Calculated properties

Compound & Symmetry & Functional & Result \\
\hline
alpha-tin difluoride & C2/c, No. 15 & DFT-r2SCAN & average phonon frequency of the Sn atoms 119 1/cm; average phonon frequency of the F atoms 223 1/cm \\
strontium yttrate (SrY$_2$O$_4$) & Fd$\bar{3}$m, No. 227 & DFT-r2SCAN & average phonon frequency of the Sr atoms 147 1/cm; average phonon frequency of the Y atoms 193 1/cm; average phonon frequency of the O atoms 380 1/cm \\
MoRu$_3$ & Pmm2, No. 25 & DFT-r2SCAN & average phonon frequency of the Mo atoms 180 1/cm; average phonon frequency of the Ru atoms 180 1/cm \\
Zr$_3$WN$_6$ & Cmc2$_1$, No. 36 & DFT-r2SCAN & average phonon frequency of the Zr atoms 201 1/cm; average phonon frequency of the W atoms 202 1/cm; average phonon frequency of the N atoms 524 1/cm \\
W$_3$MoTe$_6$Se$_2$ & P$\bar{6}$m2, No. 187 & r2SCAN+rVV10 & average phonon frequency of the W atoms 149 1/cm; average phonon frequency of the Mo atoms 208 1/cm; average phonon frequency of the Te atoms 147 1/cm; average phonon frequency of the Se atoms 175 1/cm \\
Cs3AuGe4 & Pmmn & DFT-r2SCAN & average phonon frequency of the Cs atoms 50 1/cm; average phonon frequency of the Au atoms 71 1/cm; average phonon frequency of the Ge atoms 140 1/cm \\
Ag$_6$IrF$_{12}$ & R$\bar{3}$, No. 148 & DFT-r2SCAN & average phonon frequency of the Ag atoms 101 1/cm; average phonon frequency of the Ir atoms 185 1/cm; average phonon frequency of the F atoms 240 1/cm \\
LiSrN & P4$_2$/mmc, No. 131 & DFT-r2SCAN & average phonon frequency of the Li atoms 402 1/cm; average phonon frequency of the Sr atoms 133 1/cm; average phonon frequency of the N atoms 336 1/cm \\
TlYTe$_2$ & R$\bar{3}$m, No. 166 & r2SCAN+rVV10 & average phonon frequency of the Tl atoms 43 1/cm; average phonon frequency of the Y atoms 128 1/cm; average phonon frequency of the Te atoms 94 1/cm \\
InCr(BO3)2 & R-3 & r2SCAN+U & average phonon frequency of the In atoms 170 1/cm; average phonon frequency of the Cr atoms 322 1/cm; average phonon frequency of the B atoms 901 1/cm; average phonon frequency of the O atoms 536 1/cm \\
CsYZnSe$_3$ & Cmcm, No. 63 & r2SCAN+rVV10 & average phonon frequency of the Cs atoms 58 1/cm; average phonon frequency of the Y atoms 141 1/cm; average phonon frequency of the Zn atoms 142 1/cm; average phonon frequency of the Se atoms 138 1/cm \\
BaNiAtO6 & C2 & r2SCAN+U & average phonon frequency of the Ba atoms 92 1/cm; average phonon frequency of the Ni atoms 288 1/cm; average phonon frequency of the At atoms 179 1/cm; average phonon frequency of the O atoms 412 1/cm \\
Rb$_3$Rh$_2$Br$_9$ & P6$_3$/mmc, No. 194 & r2SCAN+rVV10 & average phonon frequency of the Rb atoms 61 1/cm; average phonon frequency of the Rh atoms 193 1/cm; average phonon frequency of the Br atoms 113 1/cm \\
G-phase Ti$_6$Ni$_7$Al$_{16}$ & - & DFT-r2SCAN & average phonon frequency of the Ti atoms 202 1/cm; average phonon frequency of the Ni atoms 198 1/cm; average phonon frequency of the Al atoms 308 1/cm \\
Ga$_2$AlVO$_6$ & C2/c, No. 15 & r2SCAN+U & average phonon frequency of the Ga atoms 255 1/cm; average phonon frequency of the Al atoms 403 1/cm; average phonon frequency of the V atoms 310 1/cm; average phonon frequency of the O atoms 504 1/cm \\
blödite-type Na$_2$Cd(SO$_4$)$_2$·4H$_2$O & - & DFT-r2SCAN & average phonon frequency of the Na atoms 172 1/cm; average phonon frequency of the Cd atoms 117 1/cm; average phonon frequency of the H atoms 1702 1/cm; average phonon frequency of the S atoms 672 1/cm; average phonon frequency of the O atoms 463 1/cm \\
Sr2MgPtO6 & R-3 & DFT-r2SCAN & average phonon frequency of the Sr atoms 119 1/cm; average phonon frequency of the Mg atoms 327 1/cm; average phonon frequency of the Pt atoms 205 1/cm; average phonon frequency of the O atoms 396 1/cm \\
AgMgCrF$_6$ & P$\bar{3}$1c, No. 163 & r2SCAN+U & average phonon frequency of the Ag atoms 83 1/cm; average phonon frequency of the Mg atoms 341 1/cm; average phonon frequency of the Cr atoms 338 1/cm; average phonon frequency of the F atoms 309 1/cm \\
Ag$_4$MnGe$_2$S$_7$ & Cc, No. 9 & DFT-r2SCAN & average phonon frequency of the Ag atoms 67 1/cm; average phonon frequency of the Mn atoms 152 1/cm; average phonon frequency of the Ge atoms 201 1/cm; average phonon frequency of the S atoms 250 1/cm \\
Cs2AgNbS4 & Fddd & r2SCAN+rVV10 & average phonon frequency of the Cs atoms 54 1/cm; average phonon frequency of the Ag atoms 84 1/cm; average phonon frequency of the Nb atoms 223 1/cm; average phonon frequency of the S atoms 225 1/cm \\
InGa3N4 & P-43m & DFT-r2SCAN & average phonon frequency of the In atoms 175 1/cm; average phonon frequency of the Ga atoms 232 1/cm; average phonon frequency of the N atoms 572 1/cm \\
MgGaAlO$_4$ & P4$_1$22, No. 91 & DFT-r2SCAN & average phonon frequency of the Mg atoms 378 1/cm; average phonon frequency of the Ga atoms 253 1/cm; average phonon frequency of the Al atoms 429 1/cm; average phonon frequency of the O atoms 510 1/cm \\
Ta$_3$B$_4$ & Immm, No. 71 & DFT-r2SCAN & average phonon frequency of the Ta atoms 170 1/cm; average phonon frequency of the B atoms 600 1/cm \\
KLiZnO$_2$ & C2/m, No. 12 & DFT-r2SCAN & average phonon frequency of the K atoms 135 1/cm; average phonon frequency of the Li atoms 471 1/cm; average phonon frequency of the Zn atoms 187 1/cm; average phonon frequency of the O atoms 371 1/cm \\